crystal & symmetry & method & result \\
\hline
C₈H₁₁N₅O₄ & No. 2 & r2SCAN+rVV10 shifted to the HSE06 gap & RI (long-wavelength limit) 1.72; high-frequency dielectric constant 2.98; RI at 589 nm 1.76; optical anisotropy Δn in the long-wavelength limit 0.458; refractive-index anisotropy at 589 nm 0.507; Abbe number 26 \\
Dy₂CdGe₄O₁₂ & No. 2 & r2SCAN shifted to the HSE06 gap & RI (long-wavelength limit) 1.77; high-frequency dielectric constant 3.13; RI at 589 nm 1.79; optical anisotropy Δn in the long-wavelength limit 0.039; refractive-index anisotropy at 589 nm 0.040; Abbe number 47 \\
Nb₂RuPtSn₂ & No. 122 & r2SCAN shifted to the HSE06 gap & RI (long-wavelength limit) 4.40; high-frequency dielectric constant 19.4; RI at 589 nm 6.63; optical anisotropy Δn in the long-wavelength limit 0.007; refractive-index anisotropy at 589 nm 0.268; direct-transition absorption onset at α = 1 × 10⁴ cm⁻¹ 1.61 eV \\
CuCd₂(AsO₄)₂ & No. 2 & r2SCAN shifted to the HSE06 gap & RI (long-wavelength limit) 1.80; high-frequency dielectric constant 3.24; RI at 589 nm 1.83; optical anisotropy Δn in the long-wavelength limit 0.104; refractive-index anisotropy at 589 nm 0.118; Abbe number 36 \\